Within r2SCAN+rVV10, Al2 Hg2 Te5 (space group C2) is found to have a net spin moment of 0.00 μ_B/atom.

Bi1 Nb4 Ta19 Tl1 (space group P4mm) was studied in r²SCAN, where its volume per atom equals 19.0 Å³/atom.

Br2 Cs2 F4 Te1 (space group P-1) was studied in derived from HSE06, and from the study of self-trapping (r2SCAN, with the carrier's self-interaction removed), where its calculated band gap E_g less the depth of the STH state equals 1.68 eV.

Within r²SCAN, LiSiBO4 (space group I-4) is found to have a self-trapped hole (STH) binding energy of 1.11 eV and an ε_STH − ε_VBM of 2.72 eV.

Within r²SCAN, B1 Se8 Ta4 (space group R3m) is found to have a formation energy per atom of -0.70 eV atom⁻¹.

Within r2SCAN+rVV10, Bi3 Sb4 Sn2 Sr3 Th6 (space group P31m) is found to have an average energy of a set of vacancies of 2.90 eV.

As2 Ca2 Hg1 Se2 Sn3 (space group P-3m1) was studied in HSE06, where its calculated VBM–CBM gap equals 0.13 eV.

F40 Mg13 Nb1 V6 (space group Pmmm) was studied in r2SCAN+U, where its calculated density equals 3.52 g cm⁻³ and its energy above the convex hull of competing phases equals 40 meV atom⁻¹.

Within r²SCAN, Al2Ti4N3 (space group P-3m1) is found to have a modulus of rigidity (G) of 104 GPa and a Young's modulus of elasticity of 263 GPa.

Within HSEsol, Cd7 Mg16 S16 Se8 Sn1 (space group P1) is found to have a volume per atom of 24.3 Å³/atom.

Ca1 Cd1 O2 (space group R-3m) was studied in r²SCAN, where its net spin moment equals 0.00 μ_B/atom.

Ag3 S1 (space group P-31m) was studied in r2SCAN+rVV10, where its calculated VBM–CBM gap equals 0.00 eV.

the N1 Sc1 W1 (110) surface (space group P4/nmm) was studied in r²SCAN, where its work function φ equals 4.12 eV.

Cr1 Ga1 Mo2 O8 (space group Cm) was studied in r2SCAN+U, where its net spin moment equals 0.00 μ_B/atom.

In9 Mg1 (space group P-6m2) was studied in r2SCAN+rVV10, where its formation energy per atom equals 0.00 eV atom⁻¹.

the As23 Be1 Mg11 Sb1 Si12 (-221) surface (space group P1) was studied in r²SCAN, where its surface energy σ equals 0.73 J/m2.